Formula & Case & Theory & Remark & Result \\
\hline
gaseous Mo(cod)(CO)⁻ & doublet, anion of: carbonyl(1,5-cyclooctadiene)molybdenum & ωB97X-D3(BJ) & - & shortest center-to-ligand Mo-C distance 1.985 Å; maximum centre-to-ligand Mo–C distance 2.200 Å; C-Mo-cod angle 129 degrees \\
gaseous Mo(MeCp)(CO)2(NO)⁺ & doublet, cation of: dicarbonyl(methylcyclopentadienyl)(nitrosyl)molybdenum & ωB97X-D3(BJ) & - & shortest center-to-ligand Mo-C distance 2.112 Å; maximum centre-to-ligand Mo–C distance 2.337 Å; d(Mo–N) 1.803 Å; ∠C–Mo–C 99 deg; smallest C-Mo-MeCp angle 121 degrees; largest C-Mo-MeCp angle 122 degrees \\
gaseous Mo(CO)5(NMe3) & - & PBE0-D3(BJ) & - & min. d(Mo-C) (central atom–ligand) 1.964 Å; maximum centre–ligand Mo–C bond distance 2.038 Å; Mo-N bond length (central atom to ligand) 2.397 Å; intrinsic atomic orbital (IAO) charge of the central Mo atom 0.25 e; net atomic charge of the central molybdenum atom by Bader partitioning 1.34 e \\
gaseous MoCp(allyl)(CO)⁻ & doublet, anion of: (allyl)(carbonyl)(cyclopentadienyl)molybdenum & ωB97X-D3(BJ) & - & shortest center-to-ligand Mo-C distance 1.907 Å; maximum centre-to-ligand Mo–C distance 2.399 Å; C–Mo–Cg angle (Cg = Cp ring centroid) 124 deg; C-Mo-allyl angle 94 degrees; Cp-Mo-allyl angle 142 degrees \\
gaseous Mo(MeCp)2⁺ & quartet, cation of: bis(methylcyclopentadienyl)molybdenum & ωB97X-D3(BJ) & - & shortest center-to-ligand Mo-C distance 2.313 Å; maximum centre-to-ligand Mo–C distance 2.329 Å; MeCp-Mo-MeCp angle 174 degrees \\
gaseous Mo(iPr)F5⁺ & doublet, in loosely held pieces, cation of: pentafluoro(isopropyl)molybdenum & ωB97X-D3(BJ) & DFT may falsely share the charge between the ion's pieces & minimum Mo-C distance 3.385 Å; minimum Mo-F distance 1.774 Å \\
gaseous Mo(MeCp)⁻ & septet, anion of: (methylcyclopentadienyl)molybdenum & ωB97X-D3(BJ) & - & shortest center-to-ligand Mo-C distance 2.564 Å; maximum centre-to-ligand Mo–C distance 2.575 Å \\
gaseous Mo(iPrCp)2H2 & name: dihydridobis(isopropylcyclopentadienyl)molybdenum & ωB97X-D3(BJ) & - & shortest center-to-ligand Mo-C distance 2.223 Å; maximum centre-to-ligand Mo–C distance 2.332 Å; shortest center-to-ligand Mo-H distance 1.664 Å; maximum centre-to-ligand Mo–H distance 1.674 Å; ∠H–Mo–H 76 deg; H-Mo-iPrCp angle 101 degrees \\
gaseous MoCpH(CO)2 & name: dicarbonyl(cyclopentadienyl)hydridomolybdenum & ωB97X-D3(BJ) & a ground state's spin is unsure & shortest center-to-ligand Mo-C distance 1.981 Å; maximum centre-to-ligand Mo–C distance 2.364 Å; molybdenum–hydrogen distance (centre to ligand) 1.671 Å; ∠C–Mo–C 102 deg; C–Mo–Cg angle (Cg = Cp ring centroid) 126 deg; C–Mo–H valence angle 69 deg \\
gaseous Mo(C4H6)(CO)4 & name: (butadiene)tetracarbonylmolybdenum & ωB97X-D3(BJ) & - & shortest center-to-ligand Mo-C distance 2.007 Å; maximum centre-to-ligand Mo–C distance 2.383 Å; smallest C–Mo–C bond angle 83 deg; maximum C-Mo-C angle 163 deg; smallest C-Mo-C4H6 angle 97 degrees; largest C-Mo-C4H6 angle 131 degrees \\
gaseous Mo(C2Me2)(CO)5 & C2Me2: 2-butyne & PBE0-D3(BJ) & - & min. d(Mo-C) (central atom–ligand) 1.977 Å; maximum centre–ligand Mo–C bond distance 2.476 Å; intrinsic atomic orbital (IAO) charge of the central Mo atom 0.28 e; net atomic charge of the central molybdenum atom by Bader partitioning 1.31 e \\
gaseous Mo(EtCp)(CO)2(NO)⁻ & doublet, anion of: dicarbonyl(ethylcyclopentadienyl)(nitrosyl)molybdenum & ωB97X-D3(BJ) & - & shortest center-to-ligand Mo-C distance 1.926 Å; maximum centre-to-ligand Mo–C distance 2.417 Å; d(Mo–N) 1.894 Å; ∠C–Mo–C 80 deg; smallest C-Mo-EtCp angle 125 degrees; largest C-Mo-EtCp angle 127 degrees \\
gaseous MoCp2F & name: bis(cyclopentadienyl)fluoromolybdenum & ωB97X-D3(BJ) & - & shortest center-to-ligand Mo-C distance 2.259 Å; maximum centre-to-ligand Mo–C distance 2.327 Å; d(Mo–F) 1.958 Å; cyclopentadienyl–molybdenum–cyclopentadienyl angle 145 deg; angle between the Mo–Cp centroid vector and the Mo–F bond 108 deg \\
gaseous MoCp(allyl)(CO)2⁻ & doublet, rearranged, anion of: (allyl)dicarbonyl(cyclopentadienyl)molybdenum & ωB97X-D3(BJ) & - & minimum Mo-C distance 1.924 Å \\
gaseous MoCp(OMe)2⁻ & triplet, anion of: (cyclopentadienyl)dimethoxomolybdenum & ωB97X-D3(BJ) & - & shortest center-to-ligand Mo-C distance 2.233 Å; maximum centre-to-ligand Mo–C distance 2.326 Å; shortest center-to-ligand Mo-O distance 2.006 Å; maximum centre-to-ligand Mo–O distance 2.011 Å; smallest Cp–Mo–O bond angle 134 deg; Cp-Mo-O angle (max.) 138 deg \\
gaseous Mo(CO)5(CNMe)⁺ & doublet, cation of: pentacarbonyl(methyl isocyanide)molybdenum & ωB97X-D3(BJ) & - & shortest center-to-ligand Mo-C distance 2.098 Å; maximum centre-to-ligand Mo–C distance 2.170 Å; smallest C–Mo–C bond angle 85 deg; maximum C-Mo-C angle 179 deg \\
gaseous Mo(C2H4)(CO)5⁻ & doublet, in loosely held pieces, anion of: pentacarbonyl(ethylene)molybdenum & ωB97X-D3(BJ) & - & minimum Mo-C distance 1.936 Å \\
gaseous MoCp2Me⁺ & triplet, cation of: bis(cyclopentadienyl)(methyl)molybdenum & ωB97X-D3(BJ) & a ground state's spin is unsure & shortest center-to-ligand Mo-C distance 2.182 Å; maximum centre-to-ligand Mo–C distance 2.331 Å; C-Mo-Cp angle (min.) 106 deg; widest angle at molybdenum between carbon and a cyclopentadienyl ring centroid 107 deg; cyclopentadienyl–molybdenum–cyclopentadienyl angle 147 deg \\
gaseous Mo(cod)(CO)2 & name: dicarbonyl(1,5-cyclooctadiene)molybdenum & ωB97X-D3(BJ) & - & shortest center-to-ligand Mo-C distance 1.933 Å; maximum centre-to-ligand Mo–C distance 2.355 Å; ∠C–Mo–C 85 deg; smallest C-Mo-cod angle 95 degrees; largest C-Mo-cod angle 137 degrees \\
gaseous Mo(EtCp)(NO)⁻ & quartet, anion of: (ethylcyclopentadienyl)(nitrosyl)molybdenum & ωB97X-D3(BJ) & - & shortest center-to-ligand Mo-C distance 2.420 Å; maximum centre-to-ligand Mo–C distance 2.474 Å; d(Mo–N) 1.749 Å; EtCp-Mo-N angle 145 degrees \\
gaseous Mo(CH2CHCH2)Cp(CO)2 & - & PBE0-D3(BJ) & - & minimum centre–ligand Mo–C bond length 1.937 Å; longest Mo–C coordination bond length at the Mo centre 2.394 Å; intrinsic atomic orbital charge of the central Mo atom 0.64 e; Q$_{Bader}$(Mo), central atom 1.33 e \\
gaseous MoCpH(CO)⁺ & doublet, cation of: carbonyl(cyclopentadienyl)hydridomolybdenum & ωB97X-D3(BJ) & - & shortest center-to-ligand Mo-C distance 2.046 Å; maximum centre-to-ligand Mo–C distance 2.347 Å; molybdenum–hydrogen distance (centre to ligand) 1.651 Å; C–Mo–Cg angle (Cg = Cp ring centroid) 117 deg; C–Mo–H valence angle 80 deg; angle between the Mo–Cp centroid vector and the Mo–H bond 98 deg \\
gaseous Mo(MeCp) & name: (methylcyclopentadienyl)molybdenum & ωB97X-D3(BJ) & - & shortest center-to-ligand Mo-C distance 2.318 Å; maximum centre-to-ligand Mo–C distance 2.567 Å \\
gaseous MoCp(NO) & name: (cyclopentadienyl)(nitrosyl)molybdenum & ωB97X-D3(BJ) & a ground state's spin is unsure & shortest center-to-ligand Mo-C distance 2.284 Å; maximum centre-to-ligand Mo–C distance 2.413 Å; d(Mo–N) 1.772 Å; angle between the Mo–Cp centroid vector and the Mo–N bond 134 deg \\